| Compound | Space group | Case | Theory | Remark | Result |
|---|---|---|---|---|---|
| a single Si adatom on monolayer h-BN | - | - | transition-state theory on r2SCAN+rVV10 | this method missed its lab check on barriers | rate per path of hopping in the easiest direction (25 °C) 730000 s⁻¹; rate per path of hopping in the easiest direction (100 °C) 2.1e+07 s⁻¹; rate per path of hopping in the easiest direction (250 °C) 9.6e+08 s⁻¹; rate per path of hopping in the easiest direction (400 °C) 8e+09 s⁻¹ |
| polar orthorhombic (Pca21) HfO2 with Gd on 12.5% of the cation sites and F on 6.25% of the anion sites | - | cell and ions relaxed to zero stress, single Hf28Gd4O60F4 SQS cell, single-domain state, 1 along the long axis, 3 along P measured from the fluorite phase | r2SCAN+rVV10 | not checked against measurements | elastic constant C11 384 GPa; elastic constant C22 384 GPa; elastic constant C33 378 GPa; elastic constant C23 134 GPa; elastic constant C13 124 GPa; elastic constant C12 153 GPa |
| amorphous indium-zinc oxide (2:1 In:Zn) | - | Zn atom (bonded to 4 O at 1.93 to 2.08 Å), melt-quench model no. 6, without defects | LAK on r2SCAN geometries | such values missed their lab check; a learned potential made the glass | quadrupole coupling C_Q of ⁶⁷Zn -22.4 MHz |
| cubic BAs | F-43m | C on As's site next to a vacancy of B, charge 0, C3v symmetry | HSE06 at r2SCAN's lattice | another spin is lower in r2SCAN | mean distance from C to 3 B neighbours (for the defect's C, 64-site cell, one k-point) 1.626 Å |
| tetragonal rutile SnO2 | - | complex of a F substitutional on O and a Zn substitutional on Sn (F_O–Zn_Sn), charge 0, spin 1/2, about Cs symmetry, nucleus: F with 2 Sn at 2.11 to 2.12 Å, part of the defect, 3.33 Å from the atom with the most spin | DD-PBE0 on HSE06 geometries | - | isotropic ¹⁹F hyperfine coupling a -2.41 MHz; axial ¹⁹F hyperfine coupling b (A∥ = a + 2b) 1.38 MHz; net spin on the atom (in its Voronoi cell) -0.001 electrons |
| Be | P63/mmc | in shear on (10-10) along [-12-10], other stresses relaxed | r2SCAN | - | strain energy (at 14.9% shear strain) 66.8 meV/atom; strain energy (at 16.2% shear strain) 75.9 meV/atom; strain energy (at 17.5% shear strain) 84.9 meV/atom |
| amorphous gallium-zinc oxide (1:1 Ga:Zn) | - | Zn atom (bonded to 4 O; 3.30 Å from the defect) at an O vacancy holding two H (charge 0; as two H on metals; the missing O was bonded to 2 Ga and 1 Zn; nearest metals Ga at 1.7 Å, Ga at 2.0 Å, Zn at 2.4 Å, Zn at 3.0 Å and Zn at 3.3 Å) | r2SCAN | not checked against measurements; a learned potential made the glass; with the core hole its sign may differ | initial-state Zn 1s binding-energy shift (relative to its element's mean in the defect-free film) 0.31 eV; initial-state Zn 1s binding-energy shift (relative to the same atom without the defect) -0.14 eV |
| one Si atom replacing C in the vicinity of the SiO2/4H-SiC(1-100) interface | - | site coordinated to 4 Si in the 4H-SiC layer, at a distance of 1.9 Å from interface 1 | HSE06 | one site in one model; one charge is only metastable; this method missed its lab check | vertical level above valence band of 4H-SiC (charge +2 to +1) 0.01 eV; relaxation energy after the vertical transition (charge +2 to +1) 0.46 eV; mass-weighted displacement ΔQ between the charge states (+2/+1) 1.1 amu^½ Å |
| gas-phase silylation reaction Ga(CH3)3 + Si2Cl6 → Ga(SiCl3)(CH3)2 + SiCl3CH3 | - | - | r2SCAN-D4//ωB97X-D3(BJ) | not checked against measurements | activation enthalpy at 298 K (from separated reactants, singlet path) 101.5 kJ/mol |
| amorphous indium-zinc oxide (1:1 In:Zn) | - | O atom (bonded to 3 In and 1 Zn; 2.84 Å from the defect) at interstitial H (charge -1; as a hydroxyl; nearest metals In at 2.5 Å, In at 2.7 Å, In at 2.8 Å, In at 2.8 Å and In at 3.1 Å) | LAK on r2SCAN geometries | such values missed their lab check; a learned potential made the glass; it may ionize in a larger cell; metals trap two of the electrons, and in HSE06 such forms are almost never as stable as charge +1; the sign means little, as η is near 1 | quadrupole coupling C_Q of ¹⁷O -1.17 MHz |
| a-Si2N2O (1.7 NH2 nm⁻², 3.4 OH nm⁻², 3.4 NH nm⁻²) | - | etch step (*N)(*O)2Si(NH2) + HF(g) + H2O(g) → (*O)2SiF(NH2) + *NH + H2O(g) (HF breaking the Si-N back bond, with H2O as the proton's relay), site: Si, initial bonds: O 1.63 Å, O 1.64 Å, N 1.71 Å, N 1.72 Å, bond broken: 1.72 Å, cell area: 1.18 nm² | HSE06-D3(BJ)//r2SCAN+rVV10 | one patch of a glass that a learned potential made; one site of one small amorphous model; the surface is metastable, as it has a lower form | calculated gap of the thin slab with its surface states (before the step) 5.19 eV; highest occupied level of the slab (before the step, relative to vacuum) -6.25 eV; lowest unoccupied level of the slab (before the step, relative to vacuum) -1.06 eV |
| scission of surface-bound CHC into surface-bound CH and a carbon adatom on Ir(100) | - | - | rev-vdW-DF2 | - | C-C distance in the transition state (breaking bond) 1.95 Å; magnitude of the transition state's imaginary frequency (rigid slab) 419 cm-1; net Bader charge on the adsorbate in the transition state -0.66 e; zero-point correction to the forward barrier -0.07 eV |
| the reaction Ni(iPr-dad)2* → Ni(iPr-dad)* + iPr-dad* on Ni/Si-terminated NiSi(111) precovered with 3.9 Cl per nm² | - | 1.54 nm² cell, iPr-dad: 1,4-diisopropyl-1,4-diazabutadiene | harmonic transition-state theory on rev-vdW-DF2 | this method missed its lab check on clean surfaces' barriers; includes a transfer of charge that depends on the cell, and is probably overstated; the search may have missed a lower arrangement of the layer; may be too fast, as any rise to the separated fragments isn't counted | log10 of the forward rate constant in s⁻¹ (200 °C) -5.0; log10 of the forward rate constant in s⁻¹ (300 °C) -1.7; log10 of the forward rate constant in s⁻¹ (400 °C) 0.6 |
| In2O3 with an amorphous structure | - | O atom (bonded to 4 In; to 3 In without the defect; 2.65 Å from the defect) at interstitial H (charge -1; as H on metal; nearest metals In at 1.8 Å, In at 2.0 Å, In at 2.9 Å, In at 3.1 Å and In at 3.1 Å) | r2SCAN | not checked against measurements; a learned potential made the glass; usually not the lowest form at this charge; includes a lasting rearrangement of the glass; without the cell's charged background, about 0.2 eV higher per unit of positive charge; with the core hole its sign may differ | initial-state O 1s binding-energy shift (relative to its element's mean in the defect-free film) -0.30 eV; initial-state O 1s binding-energy shift (relative to the same atom without the defect) 0.33 eV |
| perovskite-phase SrZrO3 with 1 yttrium and 1 niobium co-substituted for zirconium in every 8 formula units | - | lowest-energy arrangement found, stress-free, space group P-1, pseudocubic axes with a ≤ b ≤ c, single domain at 0 K, clamped strain | PBEsol | the same calculation in r2SCAN+rVV10 missed its lab check | mean static permittivity 56.9; static permittivity along a 70.5; static permittivity along b 65.0; static permittivity along c 35.3 |
| zinc-blende Si0.5Ge0.5 | #216 | complex of H at an interstitial site and O at an interstitial site (H_i–O_i), chemically ordered alloy, total spin moment of 0 μ_B in the +1 charge state and 1 μ_B in the 0 charge state, with the +1 state in a metastable geometry | HISS | one charge is never the lowest (negative U); such values missed their lab check | relaxation energy (charge +1, from the geometry of charge 0) 0.88 eV; relaxation energy (charge 0, from the geometry of charge +1) 0.25 eV |